scalar-relativistic r²SCAN predicts that a pair of neutral V and Fe atoms in vacuum (lowest-lying state found, central collision (b = 0), energy in the centre-of-mass frame) (remark: not checked against measurements; r2SCAN's free V atom has a configuration that isn't the lowest in CCSD(T)) has a distance of closest approach (at 1 eV) of 1.400 Å, a distance of closest approach (at 3 eV) of 1.340 Å, a distance of closest approach (at 10 eV) of 1.226 Å, a distance of closest approach (at 30 eV) of 1.078 Å and a distance of closest approach (at 100 eV) of 0.875 Å. r2SCAN gives an O atom (bonded to 2 In, 1 Ga and 1 Zn; 3.92 Å from the defect) at an O vacancy (charge 0; the missing O was bonded to 3 In and 1 Ga; nearest metals Ga at 1.8 Å, In at 2.0 Å, In at 2.4 Å, In at 2.5 Å and Ga at 3.5 Å) in a-InGaZnO (In:Ga:Zn = 2:1:2) (remark: not checked against measurements; a learned potential made the glass; with the core hole its sign may differ) an initial-state O 1s binding-energy shift (relative to its element's mean in the defect-free film) of 0.59 eV and an initial-state O 1s binding-energy shift (relative to the same atom without the defect) of 0.14 eV. r²SCAN with HSE06 band edges gives the titanium interstitial in alpha-calcium difluoride (remark: a lower state may be missing; the guest may have taken a host atom's site; an unsure finite-size correction; such peaks were too low in GaN) an emission peak if radiative (electron capture at charge +3) of 3.12 eV. PBEsol predicts that the molybdenum impurity atom on the (111) facet of cubic Cu (copper) (space group Fm-3m) (unreconstructed vicinal (557), step type: A (close-packed, square microfacet), terrace width: 12.4 Å, coverage: 1 Mo/7.6 Å of step) (remark: not checked against measurements) has a binding energy to the step (from its best terrace site to its best step site, positive if it gathers at steps) of 0.22 eV, a change in the step energy per length (on moving the Mo from the terrace to the step) of -29 meV/Å, a log10 of the ratio of its best step site's occupancy to its best terrace site's (dilute Boltzmann estimate at 25 °C) of 3.7, a log10 of the ratio of its best step site's occupancy to its best terrace site's (dilute Boltzmann estimate at 200 °C) of 2.3 and a log10 of the ratio of its best step site's occupancy to its best terrace site's (dilute Boltzmann estimate at 400 °C) of 1.6. r2SCAN predicts that the oxygen interstitial in orthorhombic IrSi (iridium monosilicide) (space group Pnma) (most favorable position, O surrounded by 1 Si and 3 Ir atoms, supplied by H2O decomposition with H2 evolution) (remark: not checked against measurements) has a solution energy (without zero-point energy) of 2.57 eV and a solution energy (with zero-point energy) of 2.37 eV. harmonic transition-state theory on r²SCAN+rVV10//rev-vdW-DF2 predicts that the reaction CH2NC(CH3)NC* + O* → CHNC(CH3)NC* + OH* on Rh(111) (remark: the same calculation in rev-vdW-DF2 missed its lab check on barriers; the slab's lower magnetic state isn't used) has a log10 of the forward rate constant in s⁻¹ (200 °C, per site at unit coverages) of 2.4, a log10 of the forward rate constant in s⁻¹ (300 °C, per site at unit coverages) of 4.2, a log10 of the forward rate constant in s⁻¹ (400 °C, per site at unit coverages) of 5.5 and a log10 of the backward rate constant in s⁻¹ (300 °C, per site at unit coverages) of 3.0. rev-vdW-DF2 with spin-orbit coupling gives a 5-layer stack of WSe2 in AbA BcB AbA BcB CbC stacking (stacking written from the bottom layer up, anion sites capitalized) (remark: not checked against measurements) a mean electrostatic potential at layer 2's atoms minus layer 1's (from the bottom) of -40.2 mV, a mean electrostatic potential at layer 3's atoms minus layer 2's (from the bottom) of 49.1 mV, a mean electrostatic potential at layer 4's atoms minus layer 3's (from the bottom) of -50.7 mV and a mean electrostatic potential at layer 5's atoms minus layer 4's (from the bottom) of -10.7 mV. HSE06-D3//r²SCAN+rVV10 gives GaCl3 adsorbed on the clean β-Ga2O3(010) surface (adsorbed without dissociation, 0.73/nm²) (remark: not checked against measurements; counts from the monomer, though the vapour can be largely dimers; the surface is metastable, as it has a lower form; at best metastable, as a reacted form is lower in r2SCAN+rVV10) an adsorption energy (negative if bound) of -2.89 eV. LAK on r²SCAN geometries gives an O atom (bonded to 1 In, 2 Ga and 1 Zn at 1.84 to 2.37 Å) in amorphous In-Ga-Zn oxide (In:Ga:Zn = 1:3:6) (defect-free, quenched sample 3) (remark: such values missed their lab check; a learned potential made the glass) a quadrupole coupling C_Q of ¹⁷O of 3.08 MHz. rev-vdW-DF2 gives W_2 supported on β-Si3N4 (10-10) with 4.5 NH2 per nm² and 4.5 NH per nm² (putative global minimum, unreacted with the surface) (remark: the same calculation in r2SCAN+rVV10 missed its lab check; may include a change of the surface itself) an energy per atom relative to the bulk metal of 4.98 eV and a binding energy per atom against free atoms (positive if bound) of 3.76 eV. CCSD(T)//ωB97X-D3(BJ) gives the gas-phase electron-impact dissociative ionization e + SnCl3(NH2) → SnCl3⁺ + NH2 + 2e (remark: not checked against measurements) a thermochemical threshold energy at 0 K of 11.75 eV. transition-state theory on r²SCAN+rVV10 gives the reaction MoCl5 → MoCl4* + Cl* at a full inhibitor layer of ethanol (bound by EtOH + OH* → C2H5O* + H2O; 5.4 per nm²), less one molecule per cell, on amorphous Al2O3 with 7.2 OH per 100 Å² of surface (lateral cell area 1.11 nm², under 10 Pa of gas) (remark: not checked against measurements; a surface atom is drawn up, over an unknown barrier; from a constrained structure, not a true saddle; one patch of a glass that a learned potential made; the product can fall back, so it assumes a further step that takes 1 s; the slab has a lower form; the true top may be higher; with estimated vibrations) a log10 of the net rate per site in s⁻¹, ignoring competing reactions (250 °C) of -15.5, a log10 of the net rate per site in s⁻¹, ignoring competing reactions (400 °C) of -15.1 and a log10 of the net rate per site in s⁻¹, ignoring competing reactions (550 °C) of -14.9. r²SCAN+rVV10//rev-vdW-DF2 predicts that the bond scission of adsorbed SiH(CH3)2 that gives Si(CH3)2* and H* on tungsten (110) (remark: not checked against measurements) has a reaction energy (each species adsorbed separately) of -0.25 eV. LAK on r²SCAN geometries predicts that a Ga atom (bonded to 4 O; 3.43 Å from the defect) at interstitial H (charge +1; as a hydroxyl; nearest metals Ga at 2.5 Å, Ga at 2.5 Å, Ga at 2.7 Å, Ga at 2.7 Å and Ga at 2.8 Å) in a-InGaZnO (In:Ga:Zn = 1:4:1) (remark: such values missed their lab check; a learned potential made the glass) has a quadrupole coupling C_Q of ⁷¹Ga of 16.7 MHz. PBEsol ΔSCF on r²SCAN+rVV10 geometries gives a Hf atom (in C10H18HfNO; bonded to O, N and 5 C, and to O of the surface) of the adsorbed product of the step O-Hf(C5H5)(NMe2)2* + iPrOH → O-Hf(C5H5)(NMe2)(OiPr)* + HNMe2 (earlier: HfCp(NMe2)3 binds at O-H and loses NMe2 as HNMe2) on α-cristobalite SiO2 (101) with silanol number αOH = 4.9 nm⁻² (single silanols) (θ = 0.61 nm⁻²) (remark: its lab check passed, but had no case like this; its calibration, in a metal, may not carry over; the product may have lower forms; less sure for a transition metal in a compound) a core-level Hf 4f7/2 binding energy (from the vacuum level of the adsorbate-free surface, calibrated to one measured line) of 21.17 eV. r²SCAN+rVV10 predicts that free-standing defect-free h-BN monolayer with one Ir adatom, at 2% biaxial tensile strain (at the saddle point for penetration through the sheet) has a deformation energy of the sheet of 11.20 eV.